HSE06 on r²SCAN geometries gives an H atom (of a hydroxyl; nearest O at 0.975 and 1.88 Å; its O has In at 2.18 Å (which has 6 O), In at 2.24 Å (6 O), In at 2.61 Å (5 O)) at interstitial H (charge -1; as a hydroxyl; nearest metals In at 2.4 Å, In at 2.5 Å, Ga at 2.8 Å, In at 2.9 Å and In at 3.0 Å) in amorphous In-Ga mixed oxide with a molar In-to-Ga ratio of 1:1 (remark: such values missed their lab check, which had only other elements; a learned potential made the glass; it may ionize in a larger cell; metals trap two of the electrons, and in HSE06 such forms are almost never as stable as charge +1; includes a lasting rearrangement of the glass) a quadrupole coupling C_Q of ²H of 0.268 MHz and a field-gradient asymmetry η of 0.10. r2SCAN predicts that a free-standing 1.74 nm thick (111) film of CoSi2 (Fm-3m) (17 atomic layers, both faces Si-terminated and cut 1.53 Å above the next Si layer, 300 K, current along [10-1]) (remark: not checked against measurements) has a ballistic conductance per width of 15.7 G₀/nm, a ballistic conductance per cross-sectional area of 0.700 ×10¹⁵ S/m², a ratio to the bulk's ballistic conductance per area of 0.876 and a ratio to the bulk's conductivity (at the same constant relaxation time) of 0.760. HSE06 on r²SCAN geometries gives an O atom (bonded to 2 In and 2 Zn at 1.96 to 2.27 Å) in amorphous InGaZnO_x (In/Ga/Zn molar ratio 1/3/6) (sample 3, generated by quenching, no defect introduced) (remark: such values missed their lab check; a learned potential made the glass; the sign means little, as η is near 1) a quadrupole coupling C_Q of ¹⁷O of -2.46 MHz. r2SCAN predicts that the fcc Cu(111) / 4 atomic planes of W2N (fcc metal with ordered N in half of its octahedral holes)(001) / fcc Cu(111) junction (stack listed bottom to top, 10:3:10 surface unit cells, maximum strain 1.4%, twist between close-packed rows of successive crystals 14° then 14°, leads twinned) (remark: this method missed its lab check; an idealized interface) has a work of adhesion (between the W2N and the upper Cu) of 2.72 J/m². HSE06 predicts that a V_Si-O_i pair in beta-Si3N4 (charge -3, spin 1/2, about Cs symmetry, nucleus: O with 1 N at 1.33 Å, part of the defect and with the most spin) has a principal ¹⁷O hyperfine value (smallest in size) of 47.6 MHz, a principal ¹⁷O hyperfine value (middle in size) of 50.4 MHz, a principal ¹⁷O hyperfine value (largest in size) of -262 MHz and a core-polarization part of the isotropic ¹⁷O hyperfine coupling of 86.8 MHz. HSE06 on r²SCAN+rVV10 geometries gives antipolar orthorhombic (Pbca) ZrO2 with Y on 6.25% of the cation sites and compensating vacancies on 1.56% of the O sites (clamped to the polar phase's (001) plane at -1% biaxial strain, in its own lowest orientation, one quasi-random Zr30Y2O63 cell) (remark: not checked against measurements) a calculated band gap (counting any defect levels) of 4.92 eV. PBEsol ΔSCF on r²SCAN+rVV10 geometries gives an F atom (bonded to Si, and to Mo of the surface; one of 3 alike) of intact adsorbed SiF4 on clean Mo(110) surface (coverage = 0.89/nm2) (remark: not checked against measurements; at best metastable, as a reacted form is lower) a core-level F 1s binding-energy shift (relative to F bonded to Si in gaseous SiF4, after adding the adsorbate-free surface's work function) of -4.58 eV. RPBE//rev-vdW-DF2 gives H2/CoSi(100) with mixed Co/Si termination (remark: the same calculation in rev-vdW-DF2 missed its lab check on binding energies) a harmonic free energy of adsorption at 10 Pa (200 °C) of 0.57 eV, a harmonic free energy of adsorption at 10 Pa (300 °C) of 0.77 eV and a harmonic free energy of adsorption at 10 Pa (400 °C) of 0.97 eV. r²SCAN ΔSCF on r²SCAN+rVV10 geometries predicts that a surface Al atom (bonded to 3 N, and to F of the adsorbate; 0.1 Å above the adsorbate-free surface's top heavy atom) beside reacted HF (split into F (on Al) and H (on N)) on bare AlN(10-10) surface (coverage = 1.08/nm2) (remark: its lab check passed, but had no case like this; its calibration, in a metal, may not carry over; other products may be lower) has a core-level Al 2p3/2 binding energy (from the vacuum level of the adsorbate-free surface, calibrated to one measured line) of 78.19 eV. B3LYP-D4/C-PCM gives the aqueous cleavage of the Si-O bond of Si(OSi(OH)3)(OH)2-OSi(OH)3 (a cluster model of SiO2) by water (3 further explicit waters, in pure water, associative path) (remark: this method missed its lab check) a Gibbs energy rise at 25 °C (between the two points that set ωB97M-V's barrier) of 95.4 kJ/mol. r²SCAN+rVV10//rev-vdW-DF2 predicts that SiCl2I2 adsorbed on C54-TiSi2(111) with Si termination (remark: the same calculation in rev-vdW-DF2 missed its lab check on binding energies) has a harmonic free energy of adsorption at 10 Pa (200 °C) of 0.75 eV, a harmonic free energy of adsorption at 10 Pa (300 °C) of 1.01 eV and a harmonic free energy of adsorption at 10 Pa (400 °C) of 1.27 eV. B2GP-PLYP-D3(BJ)//ωB97X-D3(BJ) predicts that gaseous Ni(PF3)2 (name: bis(trifluorophosphine)nickel) (remark: not checked against measurements) has a vertical electron affinity of 0.81 eV. LAK on r²SCAN geometries gives a Zn atom (bonded to 5 O; to 4 O without the defect; 3.92 Å from the defect) at interstitial H (charge -1; as a hydroxyl; nearest metals Zn at 2.4 Å, Zn at 2.4 Å, Zn at 2.5 Å, In at 2.7 Å and Ga at 2.8 Å) in am-InGaZnO4 (remark: such values missed their lab check; a learned potential made the glass; metals trap two of the electrons, and in HSE06 such forms are almost never as stable as charge +1; includes a lasting rearrangement of the glass) a quadrupole coupling C_Q of ⁶⁷Zn of 27.3 MHz. transition-state theory on r²SCAN+rVV10 predicts that the reaction [C2H3O2]* + Ti(NMe2)4 → NMe2* + [C2H3O2]Ti(NMe2)3* (Ti(NMe2)4 = tetrakis(dimethylamido)titanium) at a full inhibitor layer of acetic acid (bound by AcOH → C2H3O2* + ½ H2; 7.6 per nm²) on clean Ru(0001) surface (at a gas pressure of 10 Pa, in a 1.57 nm² simulation cell) (remark: not checked against measurements; a surface atom is drawn up, over an unknown barrier; from a constrained structure, not a true saddle; with estimated vibrations) has a log10 of the prefactor of the reaction from the adsorbed state in s⁻¹ (250 °C) of 8.1 and a log10 of the rate constant of the reaction from the adsorbed state in s⁻¹ (250 °C) of -49.8. B2GP-PLYP-D3(BJ)//ωB97X-D3(BJ) predicts that the gas-phase dissociative electron attachment e⁻ + GaCl2(dmp) → GaCl(dmp) + Cl⁻ (dmp: 3-dimethylaminopropyl) (remark: not checked against measurements) has a thermochemical threshold energy at 0 K of 1.19 eV. r²SCAN+rVV10 gives the reaction O-[C5H15N2Si]* + MoO2Cl2 → O-MoOCl2(O[C5H15N2Si])* at a full inhibitor layer of tris(dimethylamino)(methyl)silane (bound by SiMe(NMe2)3 + H* → SiC5H15N2* + C2H7N; 1.4 per nm²) on amorphous SiO2 with 4.1 OH/nm² (surface cell area 1.45 nm²) (remark: an unconfirmed saddle; one patch of a glass that a learned potential made; other bonds change too; the slab has a lower form) a Bader charge of the reacting Si atom at the transition state of 3.15 e and a Bader charge of the reacting Mo atom at the transition state of 2.60 e. LAK on r²SCAN geometries predicts that an O atom (bonded to 2 In, 1 Ga and 1 Zn; 2.50 Å from the defect) at interstitial H (charge -1; as H on metal; nearest metals Ga at 1.9 Å, In at 2.0 Å, Zn at 2.5 Å, In at 3.0 Å and In at 3.1 Å) in amorphous InGaZnO_x (In/Ga/Zn molar ratio 2/1/1) (remark: such values missed their lab check; a learned potential made the glass; usually not the lowest form at this charge) has a quadrupole coupling C_Q of ¹⁷O of 1.65 MHz. r2SCAN gives Hf segregant at the N-terminated Cu(111)/TiN(111) coincidence interface (one solute per 0.66 nm² of interface, lattice-matched at 4:3 surface cells with a 30° twist, mismatch strain of -2.4% and -2.4% taken up by TiN) (remark: this method missed its lab check; an idealized interface, with no sites tried inside the TiN; the two sides sheared, so it depends on the coverage) a Rice-Wang change in the work of separation per solute atom (negative if embrittling) (solute on the Cu fracture surface) of 2.56 eV and a change in the work of separation per area (solute on the Cu fracture surface) of 0.62 J/m². rev-vdW-DF2 predicts that the band of the scissor of CH2 bonded to C and N (mixed with the antisymmetric deformation of CH3 bonded to C; one mode per cell) at the reacting site after the step Si-H* + Hf(NEtMe)4 → Si-NEtMe* + HfH(NEtMe)3 on Si(100)-(2×1), with one H on each dimer atom (1.2 nm² cell) (remark: the product may have lower forms) has a harmonic wavenumber of 1416 cm-1. ωB97X-D3(BJ) predicts that the gas-phase reaction Ru(C6H6) + Si(NH2)4 → RuH(NHSi(NH2)3)(C6H6) (second reactant: a molecular model of an amino group; surface modeled: silicon nitride) (remark: the new group bends back onto the metal, which a surface may not allow) has a H-N distance (broken bond, in the product) of 2.54 Å, a H-N Mayer bond order (broken bond, in the product) of 0.00, a Ru-H distance (new bond in the product) of 1.60 Å, a Ru-H Mayer bond order (new bond in the product) of 0.88, a Ru-N distance (new bond in the product) of 2.10 Å and a Ru-N Mayer bond order (new bond in the product) of 0.66. r2SCAN predicts that a B_Mg-Na_Mg pair in rock salt MgO (charge 0, Cs symmetry, atom: the defect's Na, with 6 O and 1 B as neighbours) has an on-site force constant (stiffest axis, with all other atoms held) of 13.0 eV/Å², an on-site force constant (middle axis, with all other atoms held) of 9.87 eV/Å² and an on-site force constant (softest axis, with all other atoms held) of 8.85 eV/Å². r²SCAN-D4//ωB97X-D3(BJ) predicts that the gas-phase dissociative electron attachment e⁻ + InMe2(CH2Ph) → InMe(CH2Ph) + CH3⁻ (remark: not checked against measurements) has a thermochemical threshold energy at 0 K of 2.46 eV. RPBE on rescaled PBEsol geometries predicts that an isolated [2-1-10] wire in vacuum, 0.87 nm in diameter, of hexagonal Co (P63/mmc, hexagonal) (14 atoms per unit cell) (remark: this method missed its lab check on elements' work functions) has a work function of 4.31 eV. r²SCAN + Boltzmann transport with a constant mean free path gives Nb4B3C2 (Cmcm) (r2SCAN structure, axes c < a < b) (remark: this method missed its lab check; so anisotropic that a polycrystal's value can lie far from the mean) an ordinary weak-field Hall coefficient at 295 K (negative if electron-like) (field along a) of -5.41 ×10⁻¹⁰ m³/C, an ordinary weak-field Hall coefficient at 295 K (negative if electron-like) (field along b) of -5.63 ×10⁻¹⁰ m³/C, an ordinary weak-field Hall coefficient at 295 K (negative if electron-like) (field along c) of -4.85 ×10⁻¹⁰ m³/C and an ordinary weak-field Hall coefficient at 295 K (negative if electron-like) (averaged over directions) of -5.30 ×10⁻¹⁰ m³/C.